DFT results

Crystal  Symmetry  Case  Theory  Remark  Result  observed
Ni5Si3  C2/c  start: r²SCAN  G0W0@r2SCAN  -  inelastic lifetime τ of 2 eV electrons in the G0W0 approximation 8.5 fs; electron λ_inel (2 eV, G₀W₀) 4.8 nm; τh at 2 eV (G₀W₀) 4.6 fs; inelastic scattering length of holes at 2 eV in the G0W0 approximation 0.3 nm; electron λ_inel (5 eV, G₀W₀) 1.5 nm  -
Cs4Hg3ZnIn2Al2Te12  C2  -  r²SCAN  -  shear modulus 9 GPa; Young's modulus 23 GPa  -
Li22Cu7Ge7Te4(0001) surface  R3m  -  r2SCAN+rVV10  -  surface energy σ 0.40 J/m2  -
magnesium metaborate  I-4  temperature: 300  r²SCAN  -  LTC in the direction of easiest heat flow at 300 K from the phonon Boltzmann equation at the r2SCAN level 9.33 W/m·K; average LTC at 300 K excluding isotope scattering, from r2SCAN Boltzmann transport calculations 8.70 W/m·K; four-phonon contribution to the total scattering rate of heat-carrying phonons at 300 K (BTE, r2SCAN) 22.0 %; r2SCAN BTE mean free path Λ50 at 50% thermal conductivity accumulation at 300 K 9.5 nm; lattice thermal conductivity along the a axis at 300 K from the Boltzmann transport equation with r2SCAN 9.33 W/m·K; r2SCAN lattice thermal conductivity κL in the b direction at 300 K from the phonon Boltzmann equation 9.33 W/m·K  -
In5Pb2Te2(1 1 0) surface  P4/nmm  -  r2SCAN+rVV10  -  surface energy σ 0.43 J/m2  -
ZnBe15O16  P-4m2  -  HSE06  -  calculated smallest direct band-gap energy Eg,dir 4.02 eV  -
AlAs7(2 2 1) surface  P2_13  -  r2SCAN+rVV10  perhaps lowered by a distortion  surface energy σ 0.34 J/m2  -
germanium ditelluride  Fdd2  -  r²SCAN  -  net magnetic moment μ 0.00 μ_B/atom  -
Ca3YO4  C2/m  -  r2SCAN, for the best-conducting or the mean polarisation  -  photon energy at which the interband ε2 reaches 1 for the best-conducting or the mean polarization 5.63 eV; lowest plasmon energy (best-conducting or mean polarization) 2.28 eV  -
Hg2Ni3TeO8  P4332  temperature: 300  Boltzmann equation in PET-OMat, on a structure that the potential relaxed and DFT didn't  -  isotropic average of the lattice thermal conductivity κl at 300 K from MLP-based BTE calculations 1.14 W/m·K; lattice thermal conductivity (LTC) along the highest-LTC direction, MLFF-based BTE, 300 K 1.14 W/m·K; lattice contribution to the thermal conductivity at 300 K, minimized over direction (Boltzmann equation, ML interatomic potential) 1.14 W/m·K; ratio of largest to smallest principal lattice thermal conductivity at 300 K from the phonon Boltzmann equation with a machine-learnt potential 1.00; isotopically pure mean κL at 300 K (MLIP, BTE) 1.14 W/m·K; MLIP-BTE average phonon linewidth normalized by frequency at 300 K 4.02 %  -
Zr5BC4  I4/m  spin-orbit: if heavy  r²SCAN  -  r2SCAN electron-phonon resistivity at 300 K in the lowest-resistivity direction, including any SOC correction 10.55 μΩ·cm; resistivity anisotropy ρ_max/ρ_min (r2SCAN, with any spin-orbit correction) 1.14; Ziman resistivity ρe-ph at T = 77 K (r²SCAN plus SOC correction, if any) 0.61 μΩ·cm; phonon-limited TCR at 300 K 0.504 % per K; electron Drude lifetime τD at T = 300 K from r2SCAN, with spin–orbit correction if any 22.6 fs; plasma frequency (r2SCAN, with any SOC correction) 4.33 eV  -
TiSnO3  P4mm  temperature: 300  Boltzmann equation in PET-MAD, on a structure that the potential relaxed and DFT didn't  -  MLIP-BTE average phonon linewidth normalized by frequency at 300 K 10.30 %  -
Ta2MnB2(3 0 1) surface  P4/mbm  -  r²SCAN  -  WF 4.24 eV  -
Rb2Zn2Sb2I  I4/mmm  -  r²SCAN  -  formation energy -0.72 eV/atom  -
Cu2MnSnO4(3 1 -1) surface  P2/m  -  r²SCAN  -  ionisation energy 4.45 eV  -
TiVSi4  F222  wavelength: 250, thickness: 10  PBEsol, from the optical spectrum  -  ħω_p (Drude) 3.83 eV  -
Ra2HfO4  Pnma  -  G0W0 with spin-orbit coupling  -  calculated E_gap 5.26 eV  -
ThOs2P2  P3221  -  r²SCAN  -  K0 201 GPa  -
Ni2RhIr2  Cmcm  -  r2SCAN+rVV10  -  spectral bandwidth of optical hyperbolicity 0.00 eV; C* (CIE L*C*h) 2; lightness L* 90; a* (redness/greenness) 0.00; b* component in CIE L*a*b* color space 2; smallest principal plasma frequency ħω_p 3.08 eV  -
NaNbO2  P-6m2  -  r²SCAN  -  K0 162 GPa  -
MnFe3Ni4  I4/mmm  -  r²SCAN  -  formation energy -0.10 eV/atom  -
iridium monoboride  F-43m  -  HSE06  -  calculated smallest direct band-gap energy Eg,dir 0.42 eV  -
LiCa2Y2AsS4  C2/m  (201) surface  r2SCAN+rVV10  -  surface energy σ 0.74 J/m2  -
NaDy2TaO6  R3  gap: G0W0  the Bethe-Salpeter equation (on r2SCAN's bands, from G0W0's gap)  4f levels left out  calculated first bright exciton energy (based on the G0W0 gap) 5.47 eV  -
diindium triselenide  P-3m1  -  HSE06  -  calculated E_gap 0.61 eV  In2Se3 (α): band gap 1.2 eV
MnPd3  P6_3/mmc  -  r²SCAN  -  crystallographic density Dx 10.37 g/cc; ΔE vs. competing phases 23 meV/atom; cohesive energy (E_coh) 4.22 eV/atom; electronic density of states at the Fermi level N(EF) 0.81 per eV per atom  -
CoNi6Cu  Fm-3m  -  r²SCAN  -  crystallographic density Dx 9.26 g/cc; ΔE vs. competing phases 35 meV/atom; cohesive energy (E_coh) 4.54 eV/atom; electronic density of states at the Fermi level N(EF) 0.95 per eV per atom  -
Ti3O3F6·H2O  Cmm2  -  r2SCANh  -  calculated E_gap 3.82 eV  -
NaSc2S3(01-12) surface  P-3m1  -  r2SCAN+rVV10  -  surface energy σ 0.68 J/m2  -
DyInI3Br  P2_1/c  -  HSE06  4f levels left out  calculated E_gap 3.22 eV  -
NaInTe2  I-42d  temperature: 300, bands: hse06, carriers: electrons, doping: 19  phonons at Γ and the response to a field (r2SCAN+rVV10)  -  static dielectric constant εs (AMSET input) 8.6; effective PO phonon energy ħω_PO 20 meV  -
CH2ClF  P21  -  rev-vdW-DF2  -  net magnetic moment μ 0.00 μ_B/atom  -